compound; space group; system; theory; remark; result
BN; F-43m; Be on B's site next to a vacancy of N, charge -1, spin 1/2, about Cs symmetry, nucleus: Be with 3 N at 1.67 to 1.70 Å, part of the defect, 2.48 Å from the atom with the most spin; PBEsol on HSE06 geometries; -; "isotropic part of the beryllium-9 hyperfine coupling tensor 1.34 MHz; axial component b of the beryllium-9 hyperfine tensor (A∥ = A_iso + 2b) -0.89 MHz; ⁹Be quadrupole coupling constant 0.78 MHz; integrated spin magnetization in the atom's Voronoi volume 0.039 electrons"
aluminium nitride (AlN); -; Be(Al)–Hf(Al), charge -1, spin 1/2, about C1 symmetry, nucleus: Be with 4 N at 1.77 to 1.94 Å, part of the defect, 2.92 Å from the atom with the most spin; PBEsol on HSE06 geometries; -; "isotropic part of the beryllium-9 hyperfine coupling tensor -1.13 MHz; axial component b of the beryllium-9 hyperfine tensor (A∥ = A_iso + 2b) -0.18 MHz; ⁹Be quadrupole coupling constant 0.40 MHz; integrated spin magnetization in the atom's Voronoi volume 0.004 electrons"
cubic diamond (carbon); -; Be(C)–Mg(C), charge -1, spin 1/2, about Cs symmetry, nucleus: Be with 6 C at 1.62 to 1.92 Å and 1 Mg at 1.91 Å, part of the defect, 3.43 Å from the atom with the most spin; DD-PBE0 on HSE06 geometries; -; "isotropic part of the beryllium-9 hyperfine coupling tensor 0.61 MHz; axial component b of the beryllium-9 hyperfine tensor (A∥ = A_iso + 2b) -0.16 MHz; ⁹Be quadrupole coupling constant 2.16 MHz; integrated spin magnetization in the atom's Voronoi volume 0.002 electrons"
wurtzite GaN; P63mc; Be on Ga's site next to Be on Ga's site, charge -1, spin 1/2, about Cs symmetry, nucleus: Be with 3 N at 1.70 to 1.72 Å, part of the defect, 2.71 Å from the atom with the most spin; PBEsol on HSE06 geometries; -; "isotropic part of the beryllium-9 hyperfine coupling tensor 0.10 MHz; axial component b of the beryllium-9 hyperfine tensor (A∥ = A_iso + 2b) -0.47 MHz; ⁹Be quadrupole coupling constant 2.00 MHz; integrated spin magnetization in the atom's Voronoi volume 0.011 electrons"
4H-SiC; P63mc; Al on Si's site next to Be on Si's site, 4H polytype, charge 0, spin 1/2, on the hexagonal site of Si and the quasi-cubic site of Si, about Cs symmetry, nucleus: Be with 2 C at 1.74 to 1.80 Å, part of the defect, 2.08 Å from the atom with the most spin; HSE; "the ground state is unsure; may be spin-contaminated"; "isotropic part of the beryllium-9 hyperfine coupling tensor 9.02 MHz; axial component b of the beryllium-9 hyperfine tensor (A∥ = A_iso + 2b) 2.00 MHz; ⁹Be quadrupole coupling constant -1.58 MHz; EFG asymmetry parameter η 0.40; integrated spin magnetization in the atom's Voronoi volume 0.107 electrons; s-orbital spin population in the atom's PAW sphere -0.005 electrons"